DFT results

Calculations on YInAl2O6 (R32) (-2% biaxial strain in the (0001) plane) with DFT-PBE yield a (0001) out-of-plane strain of 1.107 %. With PBE+D3(BJ), we obtain for W4S5Se3 (P3m1) (-1% biaxial strain in the (0001) plane) a (0001) out-of-plane strain of 0.358 %. Calculations on Ge2As2Te5 (P-3m1) (biaxial ε_∥ = +4.5%, (0001) plane) with rev-vdW-DF2 yield a (0001) out-of-plane strain of -4.755 %. Calculations on α-BiFeO3 (biaxial ε_∥ = +1.2%, (0001) plane) with DFT-PBEsol yield a (0001) out-of-plane strain of -1.001 %. Calculations on Ta2CN (P3m1) (biaxial ε_∥ = -2%, (0001) plane) with DFT-r2SCAN yield a (0001) out-of-plane strain of 1.789 %. Calculations on Be2YN2Cl (P-6m2) (biaxial ε_∥ = -0.8%, (0001) plane) with DFT-PBE yield a (0001) out-of-plane strain of 0.085 %. Calculations on Li2TaNbO6 (R3) (biaxial ε_∥ = -1%, (0001) plane) with DFT-PBEsol yield a (0001) out-of-plane strain of 0.625 %. With r2SCAN+D3(BJ), we obtain for Nb3ReS4Se4 (P3m1) (+1% biaxial strain in the (0001) plane) a (0001) out-of-plane strain of -0.265 %. Calculations on γ-GaSe (R3m) (-0.75% biaxial strain in the (0001) plane) with PBE+D3(BJ) yield a (0001) out-of-plane strain of 0.489 %. With PBE+D3(BJ), we obtain for SnSeTe (P3m1) (biaxial ε_∥ = +2%, (0001) plane) a (0001) out-of-plane strain of -2.572 %. With DFT-PBEsol, we obtain for O2-LiCoO2 (P63mc) (-1.5% biaxial strain in the (0001) plane) a (0001) out-of-plane strain of 0.826 %. Calculations on TiTa2V5C4 (P3m1) (biaxial ε_∥ = -4.5%, (0001) plane) with DFT-PBEsol yield a (0001) out-of-plane strain of 2.482 %. Calculations on InGaZnO4 (R3m) (biaxial ε_∥ = +1.5%, (0001) plane) with DFT-PBE yield a (0001) out-of-plane strain of -1.426 %. Calculations on CeZr (R-3m) (biaxial ε_∥ = +0.5%, (0001) plane) with DFT-PBEsol yield a (0001) out-of-plane strain of -0.394 %. Calculations on SnSi11 (R3) (biaxial ε_∥ = +4.5%, (0001) plane) with DFT (LDA) yield a (0001) out-of-plane strain of -1.445 %. Calculations on WMoRu6 (P-6m2) (biaxial ε_∥ = -2%, (0001) plane) with DFT-PBEsol yield a (0001) out-of-plane strain of 1.298 %.